| Formula | Symmetry | System | lab value | Theory | Remark | Result |
|---|---|---|---|---|---|---|
| Th5Pb4 | P63/mcm, hexagonal | Bi-on-Pb substitution (BiPb) (8-fold site), 1 out of 16 | - | r2SCAN | - | DOS near EF (about ±0.4 eV) 0.759 states/eV per atom |
| CsRbCd8P4Bi2 | C2/m | - | - | r2SCAN | - | DOS near EF (about ±0.4 eV) 0.105 states/eV per atom |
| Hf3Ti3C2N4 | P3m1, trigonal | Mo-on-Hf substitution (MoHf) (site 2 of 3), 1 out of 12 | - | PBEsol | - | ΔE_sub 2.66 eV |
| Ir2Rh | P-3m1 | (0001) surface, 13.2 Å film | - | HISS | doubtful: it includes the strain energy of another functional's geometry | surface energy 2.78 J m-2 |
| Sr3CaAl8 | Cm, monoclinic | neutral vacant Sr site (VSr) (next to 12 Al, 3 Ca and 1 Sr), 36-atom supercell, referenced to the pure elements | - | PET-OMAD-S (machine-learned potential) | - | E_f 1.97 eV |
| BaAuBiSe3 | P21/m, monoclinic | - | - | PET-OMAD-S (machine-learned potential) | - | atomic volume 28.6 Å^3/atom |
| Li4CaBi2 | C2/m, monoclinic | - | - | PBEsol | - | strong-absorption edge at α = 10 × 10⁴ cm⁻¹ 1.642 eV; reflectance R at λ = 589 nm 49.69 %; 589 nm refractive index 4.699; extinction coefficient k at 589 nm 2.210; 193 nm refractive index 0.809; extinction coefficient k at 193 nm 1.738 |
| Sc2CoSnO6 | R3, rhombohedral | neutral Sc-on-Co antisite defect (ScCo), 40-atom supercell, referenced to the pure elements | - | r2SCAN | - | E_f -5.12 eV |
| Nb6RhAu | Pm-3, cubic | Zr-on-Nb substitution (ZrNb), 1 out of 24 | - | r2SCAN | - | ΔE_sub -0.22 eV |
| ZrTiSe4 | P2/m, monoclinic | Ge-on-Se substitution (GeSe) (next to 2 Ti and 1 Zr), 1 out of 16 | - | LDA | - | ΔE_sub 2.66 eV |
| lithium selenoindate | R-3m, rhombohedral | - | LiInSe2 (orthorhombic, Pna21): band gap 2.86 eV (direct) | HSE06 | - | computed band gap 1.59 eV |
| In3S4 | I41/amd | Fe substituting for In (4-fold site), 1 in 12 | - | r2SCAN | - | ΔE_sub -0.35 eV |
| Co5Pd2 | C2/m, monoclinic | - | - | r2SCAN-L | - | magnetization M 1.35 Bohr magnetons per atom |
| (1 0 0)-oriented USbSe surface | P4/nmm, tetragonal | 6.1 Å thick | - | r2SCAN | - | magnetization M 0.86 Bohr magnetons per atom |
| Li2MgMnF6 | R3, rhombohedral | - | - | SCAN+rVV10 | - | maximum spin magnetic moment on a single atom 4.608 μB |
| (10-10)-oriented NiZn2Al6 surface | P-62m, hexagonal | 6.0 Å thick | - | LDA | doubtful: it includes the strain energy of another functional's geometry | surface energy 1.28 J m-2 |
| (11-20)-oriented CoPt2Cu surface | R-3m, rhombohedral | 13.4 Å thick | - | PBEsol | - | DOS near EF (about ±0.2 eV) 0.962 states/eV per atom; near-EF spin polarization -49.83 %; maximum spin magnetic moment on a single atom 2.068 μB |
| ScOsGe | P-62m | (10-10) surface, 6.0 Å film | - | HSE06 | - | computed band gap 0.00 eV |
| (11-20)-oriented Sc4InBiN2 surface | P-6m2, hexagonal | 6.6 Å thick | - | PBEsol | - | vacuum work function 3.40 eV |
| ScPb2BiO6 | P21/c, monoclinic | - | - | r2SCAN | - | formation energy per atom -1.78 eV atom⁻¹ |
| (1 0 0)-oriented Nb2Pd surface | I4/mcm, tetragonal | 9.5 Å thick | - | PBEsol | - | surface energy 2.14 J m-2 |
| rhombohedral elemental antimony | - | substitutional Li impurity (LiSb), 1 out of 32 | - | PET-MAD-S 1.6 (machine-learned potential) | - | ΔE_sub -0.16 eV |
| Ta2VRu5 | Pbam, orthorhombic | neutral vacant vanadium site (Va_V), 32-atom supercell, referenced to the pure elements | - | r2SCAN | - | E_f 3.64 eV |
| Pd3AsSe | C2/m, monoclinic | - | - | r2SCAN | - | Debye characteristic temperature from elastic data 206.6 K |
| TaVN | P3m1 | neutral N vacancy, 27-atom cell | - | PBEsol | - | DOS near EF (about ±0.4 eV) 0.602 states/eV per atom |
| SrNi2Ga2 | I4/mmm, tetragonal | - | - | SevenNet-0 (machine-learned potential) | - | K0 53 GPa |
| Li2MnBr5 | Cm, monoclinic | Co-on-Mn substitution (CoMn), 1 out of 4 | - | HSE06 | - | computed maximum gap around the Fermi energy 1.312 eV; computed energy gap between occupied and unoccupied states 1.312 eV; total magnetization of the cell 2 μB; maximum spin magnetic moment on a single atom 4.015 μB |
| K2PdS2 | Pbam | (100) surface, 6.8 Å film | - | HISS | - | electron affinity χ 0.97 eV |
| (10-11)-oriented RaSb2O6 surface | P-31m, trigonal | 11.0 Å thick | - | rMS-RPBEl | - | electron affinity χ 3.69 eV |
| Sc4BiSe3 | Pmmm, orthorhombic | neutral Bi-on-Se antisite defect (BiSe) (site 1 of 2), 32-atom supercell, referenced to the pure elements | - | r2SCAN | - | E_f 2.34 eV |
| tin dibromide | P-3m1, trigonal | 2D sheet, number of layers: 2 | - | MS2 | - | E_vac − E_VBM 6.46 eV |
| Y4GeBiSe2 | P2/m, monoclinic | Sn-on-Bi substitution (SnBi), 1 out of 4 | - | r2SCAN | - | lattice parameter a 7.264 angstrom; unit-cell parameter b 4.211 angstrom; lattice parameter c 7.336 angstrom; average of the 6 shortest interatomic distances from the doping site 2.978 angstrom; volumetric strain based on volume per atom -0.068 % |